Task: estimate the ωB97M-V//ωB97X-D3(BJ) result for the dissociative attachment process e + AsH2(NiPr2) → H⁻ + AsH(NiPr2) in the gas phase (remark: not checked against measurements).
Answer: thermodynamic threshold energy at 0 K 1.99 eV